Computed values

Crystal & Symmetry & Method & Result \\
\hline
BiCrCl$_6$ & C2 & r²SCAN+U+rVV10 shifted to the HSE06 gap & RI (λ = 589 nm, ⊥ ab plane) 2.01; RI at 589 nm (along a) 2.11; b-axis refractive index at 589 nm 2.12 \\
FeZr(PO$_4$)$_3$ & Pna2$_1$ & r²SCAN+U & P–O nearest-neighbor distance 1.52 Å; Fe–O nearest-neighbor distance 1.94 Å; Zr–O nearest-neighbor distance 2.03 Å \\